Relaxed structures from a DFT study of interstitial O in Al8SbAs7 (F-43m)

They can include metastable forms and reference structures, such as a clean host or a free molecule. Learned potentials proposed many of the starting structures, and made any amorphous part.

A periodic cell (Al32As28OSb4, charge -1, net moment 1 μB), relaxed in HSE06 with forces of up to 0.33 eV/Å left:
65
Lattice="0 11.485 0 -11.485 0 0 0 0 11.485" pbc="T T T"
As -5.739 0.003 0.005
As -8.611 2.869 0.022
As -2.869 2.871 0.013
As 0 5.742 0.002
As -2.871 8.618 0.02
As -8.609 8.616 0.145
Al -4.307 1.435 1.446
Al -1.434 4.31 1.439
Al -10.016 1.453 1.455
Al -7.196 4.279 1.453
Al -10.063 7.164 1.466
Al -4.288 7.221 1.453
Al -1.459 10.036 1.451
Al -7.162 10.067 1.476
As -8.611 0.026 2.872
As -5.744 2.871 2.874
As -0.002 2.873 2.878
As -8.6 5.728 2.859
As -2.869 5.743 2.88
As -5.718 8.616 2.872
As -0.013 8.628 2.859
As -2.871 11.483 2.874
Al -7.191 1.446 4.289
Al -1.443 1.433 4.309
Al -9.962 4.266 4.27
Al -4.31 4.3 4.311
Al -7.157 7.159 4.269
Al -1.471 7.269 4.273
Al -4.295 10.036 4.288
Al -10.066 10.072 4.27
As -8.621 8.605 5.595
As -0.004 0.003 5.741
As -8.602 2.855 5.727
As -2.873 2.869 5.744
As -5.739 5.739 5.742
As -2.885 8.627 5.728
Sb -11.412 5.807 5.818
Sb -5.875 11.351 5.872
Al -4.295 1.447 7.199
Al -10.068 1.464 7.168
Al -7.145 4.253 7.158
Al -1.482 4.259 7.243
Al -4.275 7.159 7.168
Al -1.485 10.08 7.162
Al -9.715 7.516 7.502
Al -7.464 9.763 7.469
As -2.877 0.031 8.617
As -8.614 0.138 8.614
As -5.712 2.864 8.617
As -0.022 2.86 8.623
As -8.623 5.578 8.599
As -2.881 5.72 8.623
O -8.613 8.615 8.63
As -5.602 8.611 8.615
As -0.159 8.602 8.599
Al -7.482 7.499 9.746
Al -9.738 9.751 9.752
Al -1.466 1.457 10.034
Al -4.282 4.273 10.03
Al -7.162 1.467 10.066
Al -10.076 4.258 10.075
Al -1.48 7.153 10.072
Al -4.274 10.066 10.065
Sb -5.861 5.851 11.355
Sb -11.368 11.364 11.354

A periodic cell (Al32As28OSb4, charge -2), relaxed in HSE06 with forces of up to 0.12 eV/Å left:
65
Lattice="0 11.485 0 -11.485 0 0 0 0 11.485" pbc="T T T"
As -5.716 0.021 0.018
As -11.461 5.764 0.019
As -2.85 8.632 0.021
Sb -11.331 0.149 0.136
Sb -5.858 5.625 0.16
Al -4.243 1.443 1.444
Al -1.455 4.341 1.442
Al -10.041 7.239 1.443
Al -7.14 10.029 1.441
Al -4.271 7.211 1.471
Al -1.426 10.056 1.462
Al -9.729 1.752 1.751
Al -7.46 4.022 1.762
O -8.594 2.887 2.899
As -5.577 2.892 2.893
As -0.115 2.898 2.886
As -2.846 5.796 2.892
As -8.591 5.905 2.892
As -5.686 8.636 2.891
As -0.002 8.642 2.888
As -8.585 11.367 2.886
As -2.841 11.479 2.887
Al -7.45 1.754 4.03
Al -9.728 4.032 4.031
Al -1.449 1.448 4.337
Al -4.242 4.34 4.341
Al -7.142 7.24 4.34
Al -1.428 7.223 4.306
Al -10.033 10.034 4.338
Al -4.26 10.054 4.306
Sb -5.832 0.149 5.633
Sb -11.334 5.651 5.631
As -11.457 0.025 5.758
As -2.841 2.897 5.792
As -5.718 5.764 5.763
As -8.585 8.639 5.792
As -2.846 8.637 5.764
As -8.583 2.898 5.903
Al -10.035 1.447 7.234
Al -4.261 1.477 7.215
Al -7.14 4.342 7.243
Al -1.423 4.321 7.213
Al -10.005 7.22 7.216
Al -4.282 7.199 7.202
Al -7.162 10.059 7.213
Al -1.41 10.072 7.197
As -2.846 0.022 8.633
As -5.685 2.893 8.636
As -0.003 2.894 8.63
As -8.587 5.797 8.636
As -2.849 5.762 8.636
As -11.46 8.637 8.632
As -5.721 8.633 8.634
As -8.588 11.48 8.63
Al -7.142 1.442 10.03
Al -1.427 1.476 10.05
Al -10.04 4.34 10.028
Al -10.005 10.054 10.049
Al -4.271 4.314 10.059
Al -7.168 7.212 10.06
Al -1.415 7.2 10.068
Al -4.282 10.065 10.067
As -8.591 2.892 11.364
As -2.847 2.892 11.473
As -8.59 8.635 11.475

A periodic cell (Al32As28OSb4, charge +2), relaxed in DD-RSH-CAM with forces of up to 0.14 eV/Å left:
65
Lattice="0 11.485 0 -11.485 0 0 0 0 11.485" pbc="T T T"
As -5.714 0.004 0.013
As -2.813 2.83 0.026
As -8.592 2.863 0.015
As -8.538 8.577 0.025
As -2.871 8.614 0.019
Sb -5.657 5.695 0.132
Al -9.976 1.404 1.415
Al -4.291 1.434 1.445
Al -1.405 4.312 1.431
Al -10.057 7.204 1.421
Al -7.15 10.067 1.431
Al -7.245 4.237 1.544
Al -1.442 9.992 1.469
Al -4.168 7.225 1.573
As -2.815 0.019 2.843
As -5.736 8.616 2.841
As -8.592 0.006 2.873
As -11.476 2.849 2.852
As -5.708 2.887 2.894
As -2.759 5.732 2.946
As -8.627 5.809 2.905
As -11.447 8.631 2.883
Al -7.255 1.546 4.244
Al -9.866 4.158 4.15
Al -4.298 10.062 4.165
Al -1.412 1.434 4.322
Al -4.265 4.315 4.325
Al -7.104 7.189 4.316
Al -1.461 7.317 4.3
Al -10.021 10.066 4.304
Sb -5.672 0.123 5.71
As -2.773 2.935 5.748
As -5.72 5.726 5.735
As -3.01 8.634 5.678
As -8.454 8.722 5.694
As -11.455 11.483 5.734
As -8.642 2.909 5.819
Sb -0.038 6.234 6.27
Al -1.611 10.161 6.991
Al -10.067 1.416 7.213
Al -4.172 1.551 7.244
Al -7.089 4.292 7.199
Al -4.354 7.164 7.19
Al -7.098 10.09 7.214
Al -1.483 4.284 7.34
Al -9.436 7.437 7.469
As -0.583 8.168 8.166
As -8.557 0.016 8.586
As -2.868 -0.001 8.628
As -5.735 2.817 8.632
As -11.453 2.874 8.644
O -10.3 8.55 8.611
As -5.723 8.625 8.631
As -8.427 5.669 8.735
As -3.017 5.662 8.659
Al -9.789 9.806 9.826
Al -1.442 1.451 10.003
Al -7.16 1.411 10.078
Al -4.296 4.148 10.072
Al -10.018 4.293 10.073
Al -7.08 7.199 10.103
Al -4.304 10.048 10.068
Al -1.618 6.989 10.16
Sb -11.401 11.305 11.319
As -11.453 5.739 11.478

A periodic cell (Al32As28OSb4, charge +1, net moment 1 μB), relaxed in DD-RSH-CAM with forces of up to 0.27 eV/Å left:
65
Lattice="0 11.485 0 -11.485 0 0 0 0 11.485" pbc="T T T"
As -5.713 0.003 0.007
As -8.585 2.881 0.015
As -2.862 2.879 0.035
As -11.478 5.763 0.017
As -8.596 8.629 0.034
Al -4.287 1.432 1.438
Al -10.006 1.45 1.422
Al -7.157 4.296 1.432
Al -1.425 4.325 1.43
Al -10.04 7.188 1.436
Al -7.141 10.052 1.431
Al -4.204 7.265 1.527
Al -1.488 9.98 1.525
As -0.021 2.822 2.807
As -5.68 2.92 2.827
As -8.531 5.796 2.817
As -8.633 11.453 2.813
As -2.86 0.013 2.89
As -2.838 5.74 2.899
As -11.451 8.612 2.896
As -5.72 8.636 2.893
Al -7.351 1.631 4.035
Al -9.793 4.077 3.97
Al -1.424 1.437 4.322
Al -4.279 4.31 4.325
Al -7.148 7.2 4.324
Al -1.429 7.204 4.264
Al -10.024 10.054 4.322
Al -4.29 10.067 4.282
O -8.582 2.841 4.555
As -11.468 0.005 5.743
Sb -5.884 0.172 5.691
As -2.843 2.88 5.746
Sb -11.292 5.577 5.682
As -5.705 5.767 5.742
As -8.591 8.622 5.744
As -2.849 8.628 5.737
As -8.912 3.21 6.379
Al -4.257 1.512 7.214
Al -1.432 4.236 7.229
Al -9.948 7.206 7.222
Al -4.271 7.196 7.18
Al -7.22 10.027 7.216
Al -1.42 10.051 7.177
Al -10.178 1.311 7.375
Al -7.011 4.474 7.372
As -2.883 0 8.583
As -2.81 5.759 8.58
As -11.472 8.584 8.576
As -5.709 8.654 8.586
As -5.686 2.87 8.676
As -0.029 2.876 8.719
As -8.596 5.795 8.715
As -8.585 11.458 8.674
Al -1.547 1.477 10.022
Al -4.17 4.272 9.997
Al -7.19 7.314 10.024
Al -9.987 9.94 9.992
Al -7.155 1.437 10.088
Al -10.041 4.317 10.113
Al -1.412 7.184 10.053
Al -4.289 10.062 10.054
Sb -0.026 11.437 11.447
Sb -5.659 5.801 11.453
As -2.847 8.623 11.481

A periodic cell (Al32As28OSb4, net moment 2 μB), relaxed in DD-RSH-CAM with forces of up to 0.15 eV/Å left:
65
Lattice="0 11.485 0 -11.485 0 0 0 0 11.485" pbc="T T T"
As -5.739 0.002 -0.001
As -8.609 2.872 0.016
As -2.871 2.872 0.005
As 0 5.742 0
As -2.869 8.618 0.016
As -8.614 8.613 0.171
Al -4.311 1.431 1.438
Al -1.431 4.311 1.432
Al -9.974 1.464 1.475
Al -7.225 4.259 1.484
Al -10.082 7.145 1.484
Al -4.278 7.253 1.474
Al -1.483 10.003 1.484
Al -7.145 10.082 1.487
As -8.603 0.02 2.883
As -2.876 0.008 2.876
As -5.734 2.866 2.876
As -0.004 2.872 2.871
As -8.609 5.726 2.871
As -2.871 5.737 2.871
As -5.721 8.624 2.884
As -0.016 8.618 2.87
Al -7.186 1.447 4.294
Al -1.437 1.431 4.311
Al -9.974 4.268 4.28
Al -4.311 4.304 4.311
Al -7.156 7.157 4.271
Al -1.474 7.253 4.279
Al -4.294 10.04 4.295
Al -10.07 10.071 4.271
As -8.622 8.604 5.593
As -11.483 0.002 5.74
As -8.602 2.858 5.722
As -2.875 2.866 5.735
As -5.74 5.744 5.74
As -2.883 8.624 5.722
Sb -11.4 5.827 5.843
Sb -5.881 11.345 5.881
Al -7.145 4.256 7.145
Al -1.486 10.082 7.146
Al -4.294 1.447 7.187
Al -10.07 1.47 7.157
Al -1.483 4.259 7.225
Al -4.271 7.157 7.157
Al -9.697 7.529 7.511
Al -7.465 9.761 7.465
As -2.883 0.02 8.603
As -8.621 0.147 8.621
As -5.722 2.859 8.603
As -0.016 2.873 8.61
As -8.615 5.571 8.614
As -2.87 5.726 8.61
O -8.608 8.617 8.608
As -5.594 8.604 8.622
As -0.17 8.612 8.614
Al -7.509 7.528 9.699
Al -9.702 9.72 9.702
Al -1.474 1.464 9.975
Al -4.279 4.268 9.975
Al -7.156 1.47 10.07
Al -10.082 4.258 10.083
Al -1.483 7.145 10.083
Al -4.271 10.07 10.07
Sb -5.842 5.826 11.402
Sb -11.401 11.387 11.402

A periodic cell (Al32As28OSb4, charge -1, net moment 1 μB), relaxed in DD-RSH-CAM with forces of up to 0.28 eV/Å left:
65
Lattice="0 11.485 0 -11.485 0 0 0 0 11.485" pbc="T T T"
As -5.741 0.001 0.001
As -8.611 2.87 0.023
As -2.866 2.875 0.018
As -11.482 5.745 0.002
As -2.869 8.617 0.021
As -8.611 8.614 0.143
Al -4.308 1.435 1.444
Al -1.429 4.314 1.443
Al -4.292 7.217 1.449
Al -10.018 1.45 1.451
Al -7.19 4.278 1.453
Al -10.062 7.163 1.47
Al -1.461 10.04 1.452
Al -7.163 10.066 1.475
As -8.611 0.027 2.872
As -2.871 0.004 2.877
As -11.483 2.873 2.877
As -5.737 2.872 2.878
As -8.6 5.723 2.859
As -2.868 5.747 2.878
As -5.717 8.617 2.871
As -0.017 8.627 2.858
Al -7.189 1.446 4.288
Al -1.437 1.435 4.314
Al -9.962 4.267 4.273
Al -4.307 4.306 4.313
Al -7.156 7.157 4.265
Al -1.469 7.27 4.276
Al -4.294 10.037 4.288
Al -10.068 10.072 4.266
As -8.626 8.6 5.59
As 0.001 0.002 5.744
As -8.599 2.857 5.726
As -2.878 2.865 5.743
As -5.74 5.742 5.743
As -2.884 8.627 5.728
Sb -11.41 5.811 5.823
Sb -5.882 11.343 5.876
Al -4.298 1.442 7.2
Al -10.07 1.47 7.168
Al -7.144 4.254 7.158
Al -1.483 4.257 7.24
Al -4.272 7.155 7.168
Al -1.485 10.082 7.162
Al -9.696 7.536 7.52
Al -7.474 9.752 7.476
As -2.877 0.03 8.62
As -8.615 0.138 8.61
As -5.711 2.864 8.618
As -0.026 2.862 8.624
As -8.632 5.575 8.594
As -2.878 5.715 8.623
O -8.609 8.619 8.633
As -5.602 8.61 8.611
As -0.162 8.597 8.594
Al -7.491 7.506 9.739
Al -9.731 9.743 9.745
Al -1.468 1.458 10.038
Al -4.283 4.272 10.034
Al -7.164 1.468 10.065
Al -10.079 4.257 10.077
Al -1.482 7.151 10.073
Al -4.273 10.064 10.065
Sb -5.871 5.856 11.343
Sb -11.366 11.356 11.344

A periodic cell (Al32As28OSb4, charge -2), relaxed in DD-RSH-CAM with forces of up to 0.15 eV/Å left:
65
Lattice="0 11.485 0 -11.485 0 0 0 0 11.485" pbc="T T T"
As -5.716 0.019 0.017
As -11.463 5.766 0.017
As -2.85 8.633 0.023
Sb -11.33 0.153 0.134
Sb -5.862 5.619 0.163
Al -4.244 1.44 1.443
Al -1.452 4.343 1.442
Al -10.041 7.238 1.443
Al -7.139 10.03 1.442
Al -4.272 7.21 1.473
Al -1.426 10.057 1.466
Al -9.72 1.762 1.76
Al -7.47 4.012 1.772
O -8.594 2.888 2.898
As -5.575 2.892 2.892
As -0.115 2.897 2.887
As -2.847 5.794 2.89
As -8.589 5.907 2.892
As -5.689 8.635 2.891
As -0.002 8.639 2.888
As -8.585 11.367 2.887
As -2.842 11.48 2.889
Al -7.459 1.764 4.021
Al -9.718 4.023 4.021
Al -1.447 1.445 4.339
Al -4.243 4.342 4.343
Al -7.14 7.239 4.343
Al -1.429 7.221 4.305
Al -10.037 10.035 4.338
Al -4.261 10.053 4.304
Sb -5.834 0.154 5.63
Sb -11.328 5.648 5.631
As -11.457 0.024 5.761
As -2.842 2.895 5.788
As -5.714 5.767 5.765
As -8.586 8.641 5.788
As -2.845 8.637 5.763
As -8.585 2.898 5.903
Al -10.036 1.446 7.235
Al -4.261 1.48 7.216
Al -7.139 4.343 7.239
Al -1.426 4.319 7.212
Al -10.002 7.221 7.216
Al -4.281 7.202 7.204
Al -7.162 10.056 7.212
Al -1.411 10.071 7.198
As -2.845 0.023 8.632
As -5.69 2.893 8.634
As -0.001 2.897 8.628
As -8.589 5.793 8.634
As -2.85 5.762 8.637
As -11.459 8.637 8.633
As -5.72 8.633 8.638
As -8.585 11.48 8.628
Al -7.141 1.441 10.03
Al -1.43 1.482 10.047
Al -10.041 4.341 10.031
Al -10 10.052 10.047
Al -4.271 4.31 10.057
Al -7.172 7.211 10.057
Al -1.417 7.202 10.068
Al -4.28 10.066 10.068
As -8.59 2.892 11.363
As -2.847 2.894 11.477
As -8.588 8.634 11.477

A periodic cell (Al32As28OSb4, charge -2), relaxed in HSE06:
65
Lattice="0 11.485 0 -11.485 0 0 0 0 11.485" pbc="T T T"
As -8.631 2.896 0
As -8.63 8.64 0.113
Al -10.043 1.479 1.431
Al -4.325 1.459 1.417
Al -7.212 4.312 1.429
Al -1.454 4.329 1.41
Al -10.078 7.189 1.444
Al -4.301 7.23 1.433
Al -7.186 10.084 1.448
Al -1.472 10.057 1.43
As -8.633 0.046 2.847
As -5.764 2.89 2.85
As -0.019 2.895 2.845
As -8.632 5.741 2.844
As -2.889 5.763 2.844
As -5.739 8.637 2.847
As -0.041 8.637 2.842
As -2.894 0.021 2.851
Al -7.186 7.184 4.246
Al -10.084 10.082 4.246
Al -7.222 1.471 4.269
Al -1.46 1.46 4.281
Al -10.043 4.308 4.261
Al -4.326 4.324 4.28
Al -1.478 7.228 4.258
Al -4.312 10.046 4.268
As -8.634 8.634 5.577
As -0.022 0.024 5.715
As -8.633 2.892 5.694
As -2.896 2.89 5.718
As -5.76 5.761 5.717
As -2.891 8.636 5.695
Sb -11.387 5.886 5.822
Sb -5.893 11.375 5.849
Al -10.085 1.493 7.142
Al -7.186 4.291 7.141
Al -4.291 7.185 7.142
Al -1.492 10.084 7.141
Al -4.311 1.47 7.178
Al -1.472 4.309 7.166
Al -9.773 7.499 7.45
Al -7.506 9.764 7.46
As -2.891 0.044 8.591
As -8.635 0.162 8.589
As -5.738 2.892 8.587
As -0.04 2.899 8.587
As -8.631 5.628 8.584
As -2.885 5.74 8.585
O -8.641 8.631 8.594
As -5.624 8.634 8.589
As -0.159 8.64 8.586
Al -7.494 7.496 9.728
Al -9.772 9.775 9.727
Al -7.187 1.493 10.039
Al -1.477 1.482 9.995
Al -10.077 4.296 10.036
Al -4.302 4.306 9.995
Al -1.49 7.19 10.034
Al -4.293 10.081 10.039
Sb -5.863 5.884 11.342
Sb -11.389 11.402 11.338
As -5.76 0.025 11.463
As -2.889 2.895 11.461
As -0.018 5.767 11.457
As -2.885 8.64 11.483

A periodic cell (Al32As28OSb4, charge -2), relaxed in DD-RSH-CAM with forces of up to 0.15 eV/Å left:
65
Lattice="0 11.485 0 -11.485 0 0 0 0 11.485" pbc="T T T"
As -5.714 0.024 0.023
As -8.586 2.899 0.046
As -2.845 2.895 0.02
As -11.457 5.766 0.018
As -2.842 8.638 0.046
As -8.585 8.64 0.161
Al -10.002 1.479 1.473
Al -4.281 1.46 1.462
Al -7.162 4.313 1.47
Al -1.411 4.329 1.456
Al -10.036 7.188 1.492
Al -4.261 7.223 1.474
Al -7.139 10.086 1.497
Al -1.426 10.062 1.47
As -2.85 0.02 2.894
As -8.589 0.05 2.892
As -11.459 2.895 2.89
As -5.72 2.891 2.896
As -8.585 5.737 2.886
As -2.845 5.765 2.89
As -5.69 8.636 2.892
As -0.001 8.639 2.885
Al -7.172 1.468 4.315
Al -1.417 1.46 4.325
Al -10 4.31 4.305
Al -4.28 4.323 4.325
Al -7.141 7.183 4.288
Al -1.43 7.225 4.305
Al -10.041 10.083 4.288
Al -4.271 10.052 4.315
As -8.59 8.634 5.621
As -8.588 2.892 5.734
As -2.847 8.636 5.735
As -11.463 0.024 5.76
As -2.85 2.89 5.766
As -5.716 5.761 5.76
Sb -11.33 5.896 5.876
Sb -5.862 11.362 5.905
Al -10.041 1.496 7.185
Al -4.272 1.468 7.216
Al -7.139 4.287 7.184
Al -1.426 4.314 7.208
Al -4.244 7.183 7.185
Al -1.452 10.085 7.184
Al -9.72 7.505 7.503
Al -7.47 9.754 7.515
As -2.847 0.051 8.633
As -8.589 0.164 8.635
As -5.689 2.892 8.633
As -0.002 2.897 8.631
As -8.585 5.625 8.63
As -2.842 5.738 8.631
O -8.594 8.63 8.64
As -5.575 8.635 8.634
As -0.115 8.639 8.63
Al -7.459 7.507 9.763
Al -9.718 9.765 9.763
Al -1.429 1.478 10.047
Al -4.261 4.31 10.047
Al -7.14 1.496 10.086
Al -10.037 4.292 10.08
Al -1.447 7.188 10.081
Al -4.243 10.084 10.085
Sb -5.834 5.897 11.373
Sb -11.328 11.39 11.374
